OH adsorbed on bare Au(111), coverage 0.86 per nm², intact by rev-vdW-DF2 (remark: the real surface's reconstruction is left out) -> shortest O_ads–Au_surf bond distance 2.30 Å